First-principles data

When interstitial C in Ti5Si3 in P63/mcm (most stable site, C next to 6 Ti) is calculated with r2SCAN, the C LVM energy (lowest of 3 modes, fixed host) is 63 meV, the C vibrational energy ħω (middle of three modes, frozen host lattice) is 65 meV and the vibrational quantum hν of C in a rigid host (stiffest of three modes) is 65 meV.
We ran r2SCAN on an In atom (bonded to 6 O; 3.64 Å from the defect) at interstitial H (charge +1; as a hydroxyl; nearest metals Zn at 2.4 Å, In at 2.5 Å, Zn at 2.5 Å, In at 2.9 Å and Zn at 3.1 Å) in In-Zn-O in the amorphous phase (In:Zn at. ratio 2:1) (remark: not checked against measurements; a learned potential made the glass; without the cell's charged background, about 0.2 eV higher per unit of positive charge; with the core hole its sign may differ) and found that its initial-state chemical shift of the In 1s binding energy from its mean in the defect-free film is 0.02 eV and its defect-induced initial-state shift in the In 1s binding energy of the same atom is 0.07 eV.
We ran r2SCAN on one impact of a neutral 25 eV Kr atom on bare (0001) surface of α-quartz SiO2, closed by siloxane bridges (incident along the normal, aimed at a point 0.1 Å from the highest Si atom, on a line that passes 1.57 Å from O at the top and 1.51 Å from O 0.1 Å below the top, slab at 0 K, at the moment of the greatest force on the projectile) (remark: not checked against measurements; one trajectory, not a mean) and found that its potential energy referenced to the undisturbed surface and a distant projectile is 13.18 eV.
We ran PBEsol on randomly distributed Hf vacancies in Hf2Si (dihafnium silicide) in I4/mcm (9% of Hf sites, equivalent to 6.2 per 100 total lattice sites) (remark: not fully relaxed) and found that its atomic RMSD from ideal lattice sites is 0.12 Å and its greatest principal strain in any simulation cell with respect to the perfect crystal of equal volume, uncertain by ≤2 points is 1.0 %.
When an ordered monolayer of the alkyne C6H10 (R-C≡CH → RCC* + ½ H2, R = butyl) on bare (110) surface of NiAl (4.33 molecules/nm², 1 per cell) is calculated with optB88-vdW on rev-vdW-DF2 geometries (remark: not checked against measurements), the grafting energy per molecule from the vapour onto the ungrafted surface (favourable when negative) is -1.54 eV.
We ran transition-state theory on PBEsol on an isolated Cr adatom at the A step of stepped Rh(111) (square microfacet) (remark: the same calculation in r2SCAN+rVV10 missed its lab check on barriers) and found that its hop frequency per pathway for crossing the descending step at 25 °C is 1100 s⁻¹, its hop frequency per pathway for crossing the descending step at 100 °C is 89000 s⁻¹, its hop frequency per pathway for crossing the descending step at 250 °C is 1.3e+07 s⁻¹ and its hop frequency per pathway for crossing the descending step at 400 °C is 2.2e+08 s⁻¹.
We ran PBEsol on Hf-doped SrZrO3 perovskite (6 Hf replacing Zr per 8 f.u.) (single SQS realization in space group P21/m, no external stress, a ≤ b ≤ c in the pseudocubic frame) (remark: the same calculation in PBEsol on the r2SCAN+rVV10 structure missed its lab check) and found that its high-frequency dielectric constant along a is 4.48, its high-frequency dielectric constant along b is 4.51 and its high-frequency relative permittivity parallel to the c axis is 4.51.
We ran RPBE//rev-vdW-DF2 on Ir(CH2CHCH2)3 on CH2CHCH2/Ir(111) at a precoverage of 3.1 CH2CHCH2/nm² (surface cell area 1.61 nm²) (remark: the same calculation in rev-vdW-DF2 missed its lab check on clean surfaces) and found that its Ead (negative = bound) is 1.82 eV and its change in E_ads with respect to the pristine surface (positive = less strongly bound) is 1.65 eV.